We ran RPBE on the (10$\bar{1}$1) facet of BaTa$_{2}$O$_{6}$ (P$\bar{3}$1m, #162) and found that its RPBE ΔE$_{ads}$(*H) is 1.39 eV.
When the (101) facet of YMoC$_{2}$ (Pnma, #62) is calculated with RPBE, the RPBE ΔE$_{ads}$(*H) is -0.99 eV, the RPBE ΔE$_{ads}$(*N) is -0.74 eV and the ΔE_H* − ΔE_N* (RPBE) is -0.25 eV.
When the (106) facet of Ti$_{8}$FeCu$_{3}$ (P4/mmm, #123) is calculated with RPBE, the RPBE ΔE$_{ads}$(*H) is -1.08 eV.
We ran RPBE on the (01$\bar{1}$1) facet of In$_{2}$Te (P$\bar{3}$m1, #164) (remark: relaxed again to an a axis 8% longer than its try's) and found that its RPBE ΔE$_{ads}$(*H) is 0.81 eV.
When the (010) facet of HfTi$_{5}$N$_{5}$ (C2/m, #12) is calculated with RPBE, the RPBE ΔE$_{ads}$(*H) is -0.50 eV.
We ran RPBE on the (110) facet of Nb$_{3}$Al$_{2}$C (P4$_{1}$32, #213) and found that its RPBE ΔE$_{ads}$(*H) is -0.851 eV.
When the (10$\bar{1}$1) facet of TmZnAlGe$_{2}$ (P3m1, #156) is calculated with RPBE, the RPBE ΔE$_{ads}$(*H) is -0.039 eV, the *CO adsorption energy ΔE from RPBE is -0.47 eV and the difference in adsorption energy (H minus CO) calculated with the RPBE functional is 0.43 eV.
When the (001) facet of Ba$_{3}$ScSb$_{3}$ (P2$_{1}$/c, #14) is calculated with RPBE, the RPBE ΔE$_{ads}$(*H) is 0.61 eV, the *OH adsorption energy ΔE from RPBE is -0.86 eV and the difference in adsorption energy (H minus OH) calculated with the RPBE functional is 1.47 eV.
We ran RPBE on the (1110) surface of CdBe4Te5 (I-4m2) and found that its RPBE ΔE$_{ads}$(*H) is 1.27 eV.
When the (001) facet of Pd$_{5}$HgAs (P4/mmm, #123) is calculated with RPBE, the RPBE ΔE$_{ads}$(*H) is -0.35 eV, the RPBE ΔE$_{ads}$(*S) is -0.938 eV and the ΔE_H* − ΔE_S* (RPBE) is 0.59 eV.
We ran RPBE on the (001) facet of MgNi$_{2}$O$_{4}$ (I4$_{1}$/amd, #141) and found that its RPBE ΔE$_{ads}$(*H) is -0.73 eV.
We ran RPBE on the (100) facet of Fe$_{3}$CuN (Pm$\bar{3}$m, #221) and found that its RPBE ΔE$_{ads}$(*H) is -0.66 eV, its RPBE ΔE$_{ads}$(*N) is 0.34 eV and its ΔE_H* − ΔE_N* (RPBE) is -0.999 eV.
When the (001) surface of Ti8MnCu3 (P4/mmm) is calculated with RPBE, the RPBE ΔE$_{ads}$(*H) is -0.70 eV.
When the (001) facet of Pd$_{2}$PbBi (Cm, #8) (slab: large) is calculated with RPBE, the RPBE ΔE$_{ads}$(*H) is 0.08 eV, the *CO adsorption energy ΔE from RPBE is -0.56 eV and the difference in adsorption energy (H minus CO) calculated with the RPBE functional is 0.64 eV.
We ran RPBE on the (113) facet of FeNi$_{9}$Ga$_{2}$ (P4/mmm, #123) and found that its RPBE ΔE$_{ads}$(*H) is -0.61 eV, its RPBE ΔE$_{ads}$(*O) is 0.04 eV and its ΔE_H* − ΔE_O* (RPBE) is -0.65 eV.
When the (20$\bar{1}$) facet of V$_{3}$Se$_{4}$ (C2/m, #12) (slab: large) is calculated with RPBE, the RPBE ΔE$_{ads}$(*H) is 0.67 eV.